{"compound": "SiO₂(101) surface in the α-cristobalite phase with a silanol number of 4.9 OH/nm² (single silanols)", "system": "etch step (*CH2)SiF(CH3)2 + HCl(g) → *CH3 + SiClF(CH3)2(g) (HCl breaking the last Si-C back bond), 1.63 nm² slab model", "method": "HSE06-D3(BJ)//r²SCAN+rVV10", "lowest unoccupied level of the slab (after the step, with any gaseous product gone, relative to vacuum) [eV]": -1.27}